DFT results

Q: What does MS2 give for orthorhombic TiGeSi$_{2}$O$_{8}$ (space group Imm2) (at the lattice parameters of SnGeSi$_{2}$O$_{8}$)?
A: The hole effective mass (harmonic mean over directions) is 1.512 m_e.

Task: estimate the SevenNet-l3i5 (machine-learned potential) result for NiCuAl4 (space group P4/mmm).
Answer: V/N 16 Å3/atom

Q: What does r2SCAN meta-GGA give for tetragonal Sr$_{2}$HfTiO$_{6}$ (space group I4/m) (remark: doubtful: it includes the strain energy of another functional's geometry)?
A: The enthalpy of formation is -3.6 eV/atom.

Task: estimate the r2SCAN meta-GGA result for tetragonal PbGe$_{4}$ (space group I$\bar{4}$m2) (+3.6% biaxial strain parallel to (001)).
Answer: electronic DOS in a window of about ±0.2 eV centered on the Fermi energy 0.092 states/eV per atom

Q: What does GGA-PBE give for a nanosheet of BiSbS$_{3}$ (at the lattice parameters of BiSbSe$_{3}$) (remark: doubtful)?
A: The electron affinity χ is 5.7 eV.

Task: estimate the GGA-PBEsol result for tetragonal Bi$_{2}$FeAlO$_{6}$ (space group P4/mmm).
Answer: calculated VBM–CBM gap 0.0 eV

Task: estimate the r2SCAN meta-GGA result for In2Ga2SeTe3 (space group Fmm2).
Answer: longest In bond length in the first coordination shell 2.837 Å

Q: What does MACE-MPA-0 (machine-learned potential) give for monoclinic PdNiGeSi (space group Pm)?
A: The lowest zone-center optical phonon frequency (negative if imaginary) is 98.29 1/cm.

Q: What does r2SCAN meta-GGA give for rhombohedral hafnium zirconate (HfZrO$_{4}$) (space group R$\bar{3}$m)?
A: The enthalpy of formation is -3.8 eV/atom.

Task: estimate the rVV10 result for tetragonal MgSnS$_{2}$ (space group P4/nmm) (external pressure of 2 GPa).
Answer: V/N 24 Å3/atom

Task: estimate the AM05 result for CdHg3Te4 (space group P-43m).
Answer: V/N 35 Å3/atom

Task: estimate the GGA-PBEsol result for rhombohedral MgZn$_{4}$Se$_{3}$Te$_{2}$ (space group R3m).
Answer: enthalpy of formation -0.6 eV/atom

Q: What does PET-OMAD-S (machine-learned potential) give for Sn2Si3Ge5 (space group Imm2) (-2% biaxial strain in the (001) plane)?
A: The V/N is 23 Å3/atom.

Q: What does Tersoff (force field) give for Ge9Si (space group I-4m2)?
A: The second-order elastic constant C$_{44}$ is 67.31 GPa, the ν (Hill average) is 0.202, the Vickers hardness predicted by an empirical model is 8.725 GPa, the polycrystalline longitudinal sound velocity is 5.529 km/s, the polycrystalline shear wave velocity is 3.377 km/s and the Debye temperature from elastic wave velocities is 394.2 K.

Q: What does GGA-PBE give for HFeS2 (space group Cmcm) (remark: doubtful)?
A: The V/N is 14 Å3/atom.

In the lab, ZnSe (F-43m) shows a bulk modulus of 64.57 GPa.
Task: estimate the MACE-MPA-0 (machine-learned potential) result for zinc-blende ZnSe (space group F-43m).
Answer: incompressibility 58 GPa